Calculated properties

With harmonic transition-state theory on optB88-vdW//rev-vdW-DF2, we obtain for MoO$_{3}$(ads) → MoO$_{2}$(ads) + O(ads) on the Mo(111) surface (remark: the same calculation in rev-vdW-DF2 missed its lab check on barriers) a log10 of the forward rate constant in s⁻¹ (200 °C) of 4.8, a log10 of the forward rate constant in s⁻¹ (300 °C) of 6.2, a log10 of the forward rate constant in s⁻¹ (400 °C) of 7.3, a log10 of the backward rate constant in s⁻¹ (300 °C, per site at unit coverages) of 9.3 and a log10 of the reaction probability per collision from the gas (300 °C) of 0.0.
With harmonic transition-state theory on r²SCAN+rVV10//rev-vdW-DF2, we obtain for the surface reaction HCOOH* + O* ⟶ HCOO* + OH* on the Ru(0001) slab (remark: the same calculation in rev-vdW-DF2 missed its lab check on barriers) a log10 of the forward rate constant in s⁻¹ (200 °C, per site at unit coverages) of 8.5, a log10 of the forward rate constant in s⁻¹ (300 °C, per site at unit coverages) of 9.3, a log10 of the forward rate constant in s⁻¹ (400 °C, per site at unit coverages) of 9.9 and a log10 of the backward rate constant in s⁻¹ (300 °C, per site at unit coverages) of 5.8.
With harmonic transition-state theory on optB88-vdW//rev-vdW-DF2, we obtain for Al(CH$_{3}$)Cl(ads) → Al(CH$_{3}$)(ads) + Cl(ads) on the Rh(111) surface (remark: the same calculation in rev-vdW-DF2 missed its lab check on barriers; the saddle is mainly another motion than the bond's breaking) a log10 of the forward rate constant in s⁻¹ (200 °C) of 10.6, a log10 of the forward rate constant in s⁻¹ (300 °C) of 10.9, a log10 of the forward rate constant in s⁻¹ (400 °C) of 11.1 and a log10 of the backward rate constant in s⁻¹ (300 °C, per site at unit coverages) of 10.2.
Calculations on cyclo[CCH$_{2}$CH$_{2}$CHCCH$_{2}$CH$_{2}$CH]_ad + O_ad → cyclo[CCH$_{2}$CH$_{2}$CHCCHCH$_{2}$CH]_ad + OH_ad on the (111) surface of Ir with harmonic transition-state theory on rev-vdW-DF2 (remark: this method missed its lab check on barriers) yield a log10 of the forward rate constant in s⁻¹ (200 °C, per site at unit coverages) of 1.8, a log10 of the forward rate constant in s⁻¹ (300 °C, per site at unit coverages) of 3.8, a log10 of the forward rate constant in s⁻¹ (400 °C, per site at unit coverages) of 5.2 and a log10 of the backward rate constant in s⁻¹ (300 °C, per site at unit coverages) of 2.5.